Computed values

DFT-r2SCAN run on Sc3Te2S [Immm] finished: elongation of the equilibrium shape = 1.18, flatness of the equilibrium shape = 1.031, share of the equilibrium shape on its main form of face = 48 %, mean surface energy of the equilibrium shape = 0.43 J/m², formation energy of a 5 nm particle = -1.441 eV per atom, sphericity of the equilibrium shape = 0.83
r2SCAN+rVV10 run on Ag2ZnSiTe4 [I-4] finished: elongation of the equilibrium shape = 1.11, flatness of the equilibrium shape = 1, share of the equilibrium shape on its main form of face = 65 %, mean surface energy of the equilibrium shape = 0.43 J/m², formation energy of a 5 nm particle = -0.091 eV per atom, sphericity of the equilibrium shape = 0.92
DFT-r2SCAN run on Ta4Mo3Ir [Pmmm] finished: elongation of the equilibrium shape = 1.01, flatness of the equilibrium shape = 1.04, mean surface energy of the equilibrium shape = 2.97 J/m², formation energy of a 5 nm particle = 0.027 eV per atom, sphericity of the equilibrium shape = 0.94
r2SCAN+rVV10 run on Ni3Bi2Se2 [C2/m] finished: elongation of the equilibrium shape = 1.13, flatness of the equilibrium shape = 1.72, share of the equilibrium shape on its main form of face = 37 %, mean surface energy of the equilibrium shape = 0.64 J/m², formation energy of a 5 nm particle = -0.144 eV per atom, sphericity of the equilibrium shape = 0.88
r2SCAN+rVV10 run on Pb3Sn [P-4m2] (remark: with most of the surface rearranged) finished: elongation of the equilibrium shape = 1, flatness of the equilibrium shape = 1.18, share of the equilibrium shape on its main form of face = 69 %, mean surface energy of the equilibrium shape = 0.35 J/m², formation energy of a 5 nm particle = 0.318 eV per atom, sphericity of the equilibrium shape = 0.92
DFT-r2SCAN run on Sc10Sn3Te3 [P-62m] finished: elongation of the equilibrium shape = 1, flatness of the equilibrium shape = 1.101, share of the equilibrium shape on its main form of face = 52 %, mean surface energy of the equilibrium shape = 0.92 J/m², formation energy of a 5 nm particle = -0.686 eV per atom, sphericity of the equilibrium shape = 0.93
r2SCAN+rVV10 run on LuMgCrS4 [Imma] (remark: with most of the surface rearranged) finished: elongation of the equilibrium shape = 1.09, flatness of the equilibrium shape = 1.027, share of the equilibrium shape on its main form of face = 59 %, mean surface energy of the equilibrium shape = 0.78 J/m², formation energy of a 5 nm particle = -1.515 eV per atom, sphericity of the equilibrium shape = 0.86
DFT-r2SCAN run on TaIr [Pmma] finished: elongation of the equilibrium shape = 1.05, flatness of the equilibrium shape = 1, mean surface energy of the equilibrium shape = 2.61 J/m², formation energy of a 5 nm particle = -0.314 eV per atom, sphericity of the equilibrium shape = 0.94
r2SCAN+rVV10 run on PrCuGa3 [I4mm] finished: elongation of the equilibrium shape = 1.15, flatness of the equilibrium shape = 1, mean surface energy of the equilibrium shape = 1.38 J/m², formation energy of a 5 nm particle = -0.401 eV per atom, sphericity of the equilibrium shape = 0.94, share of the equilibrium shape on {001} = 4 %
DFT-r2SCAN run on Sc3AsTe2 [C2/m] finished: elongation of the equilibrium shape = 1.01, flatness of the equilibrium shape = 1.001, share of the equilibrium shape on its main form of face = 67 %, mean surface energy of the equilibrium shape = 0.50 J/m², formation energy of a 5 nm particle = -1.327 eV per atom, sphericity of the equilibrium shape = 0.81
DFT-r2SCAN run on Sc2Hf2N3 [C2/m] finished: elongation of the equilibrium shape = 1.03, flatness of the equilibrium shape = 1.08, share of the equilibrium shape on its main form of face = 64 %, mean surface energy of the equilibrium shape = 1.63 J/m², formation energy of a 5 nm particle = -1.600 eV per atom, sphericity of the equilibrium shape = 0.83
r2SCAN+rVV10 run on CaHf(BO3)2 [R-3] finished: elongation of the equilibrium shape = 1, flatness of the equilibrium shape = 1.05, share of the equilibrium shape on its main form of face = 63 %, mean surface energy of the equilibrium shape = 1.03 J/m², formation energy of a 5 nm particle = -3.144 eV per atom, sphericity of the equilibrium shape = 0.906
DFT-r2SCAN run on orthorhombic LaGaO3 finished: elongation of the equilibrium shape = 1.031, flatness of the equilibrium shape = 1.07, share of the equilibrium shape on its main form of face = 49 %, mean surface energy of the equilibrium shape = 1.30 J/m², formation energy of a 5 nm particle = -2.844 eV per atom, sphericity of the equilibrium shape = 0.95
DFT-r2SCAN run on ScSnO2 [R-3m] finished: elongation of the equilibrium shape = 1, flatness of the equilibrium shape = 1.3, share of the equilibrium shape on its main form of face = 38 %, mean surface energy of the equilibrium shape = 0.759 J/m², formation energy of a 5 nm particle = -2.543 eV per atom, sphericity of the equilibrium shape = 0.90
r2SCAN+rVV10 run on La5In3 [I4/mcm] finished: elongation of the equilibrium shape = 1, flatness of the equilibrium shape = 1.072, share of the equilibrium shape on its main form of face = 37 %, mean surface energy of the equilibrium shape = 0.99 J/m², formation energy of a 5 nm particle = -0.296 eV per atom, sphericity of the equilibrium shape = 0.97
r2SCAN+rVV10 run on Hf3ZrC2 [R-3m] finished: elongation of the equilibrium shape = 1, flatness of the equilibrium shape = 1.28, mean surface energy of the equilibrium shape = 2.25 J/m², formation energy of a 5 nm particle = -0.436 eV per atom